Computed values

Q: What does r2SCAN+rVV10 give for InBi₂Te₄ [R3̄m, rhombohedral]?
A: The formation enthalpy is -0.28 eV per atom.

Q: What does r²SCAN give for Sn₂Na₅ [R3̄m, rhombohedral]?
A: The formation enthalpy is -0.24 eV per atom.

Q: What does r²SCAN give for NpCe₃O₈ [R3̄m, rhombohedral]?
A: The formation enthalpy is -3.71 eV per atom.

Task: estimate the r²SCAN result for Zn₁₁Mg₃ [P6̄m2, hexagonal].
Answer: formation enthalpy -0.02 eV per atom

Task: estimate the r²SCAN result for TaCuK₂Se₄ [Fddd, orthorhombic].
Answer: formation enthalpy -1.12 eV per atom

Q: What does r²SCAN give for Cu₃Sc [I4/mmm, tetragonal]?
A: The formation enthalpy is -0.15 eV per atom.

Task: estimate the r2SCAN+rVV10 result for ZnCd₂Te₂S [Cmc2₁, orthorhombic].
Answer: formation enthalpy -0.61 eV per atom

Task: estimate the r²SCAN result for Al₅Ti₃ [P4/mmm, tetragonal] (no spin).
Answer: formation enthalpy -0.31 eV per atom

Q: What does r2SCAN+rVV10 give for A15 OsMo₃ [Pm3̄n, cubic]?
A: The formation enthalpy is 0.01 eV per atom.

Q: What does r²SCAN give for TiBi₂O₅ [Cmc2₁, orthorhombic]?
A: The formation enthalpy is -2.01 eV per atom.

Task: estimate the r²SCAN result for MoBa₃N₃ [P6₃/m, hexagonal].
Answer: formation enthalpy -0.91 eV per atom

Q: What does PBEsol give for VZr₁₅Si₁₆ [Cm, monoclinic]?
A: The formation enthalpy is -0.97 eV per atom.

Q: What does r²SCAN give for neodymium pyrosilicate (Nd₂Si₂O₇) [P2₁/c, monoclinic]?
A: The formation enthalpy is -3.45 eV per atom.

Task: estimate the r²SCAN result for ZrHf₂C₂ [R3̄m, rhombohedral].
Answer: formation enthalpy -0.87 eV per atom

Q: What does r²SCAN give for ZnNa₂Ge₂S₆ [Cc, monoclinic]?
A: The formation enthalpy is -0.85 eV per atom.

Q: What does r²SCAN give for Er2GaS [Cmcm]?
A: The formation enthalpy is -1.52 eV per atom.

Q: What does r2SCAN+rVV10 give for BaCu2S2 [Pnma]?
A: The formation enthalpy is -1.14 eV per atom.

Task: estimate the r2SCANh result for TiGa₂₄Si₇C₈N₂₄ [Cm, monoclinic].
Answer: formation enthalpy -0.61 eV per atom

Q: What does r2SCANh give for In₂₄Sc₇YS₄₈ [R3, rhombohedral]?
A: The formation enthalpy is -1.12 eV per atom.

Task: estimate the r2SCAN+rVV10 result for BaHCl₃ [P2₁/c, monoclinic].
Answer: formation enthalpy -2.03 eV per atom

Q: What does r²SCAN give for AlGaCo₂ [P4/mmm, tetragonal]?
A: The formation enthalpy is -0.37 eV per atom.

Task: estimate the r²SCAN result for CaNi6Zn6 [Immm].
Answer: formation enthalpy -0.23 eV per atom

Q: What does HSE06 give for Al₂GaN₃ [Cm, monoclinic]?
A: The formation enthalpy is -1.19 eV per atom.

Task: estimate the r2SCAN+rVV10 result for CdAg₄Ge₂S₇ [Cc, monoclinic] (no spin).
Answer: formation enthalpy -0.36 eV per atom

Q: What does r²SCAN give for LiNbO3-type zinc metatitanate [R3c, rhombohedral]?
A: The formation enthalpy is -2.63 eV per atom.
Experimentally, ZnTiO3 (R-3) has a formation enthalpy of -309.1 kcal/mol (298 K).

Q: What does r2SCAN+rVV10 give for IrS4 [P21/m]?
A: The formation enthalpy is -0.28 eV per atom.

Task: estimate the r2SCAN+U+rVV10 result for ScNi₄Bi₃O₁₂ [P1, triclinic].
Answer: formation enthalpy -1.49 eV per atom

Q: What does r²SCAN give for SrK₂P₄O₁₂ [I4̄, tetragonal]?
A: The formation enthalpy is -2.60 eV per atom.

Q: What does r2SCAN+U give for Ir₈TiNi₇La₁₆O₄₈ [P1̄, triclinic]?
A: The formation enthalpy is -2.56 eV per atom.

Task: estimate the r²SCAN result for Sn₂InBr₅ [I4/mcm, tetragonal].
Answer: formation enthalpy -0.81 eV per atom

Q: What does r²SCAN give for Mo₁₇FeN₃₆ [Cm, monoclinic]?
A: The formation enthalpy is -0.33 eV per atom.

Q: What does r²SCAN give for Ni₅O₈ [R3̄m, rhombohedral]?
A: The formation enthalpy is -1.03 eV per atom.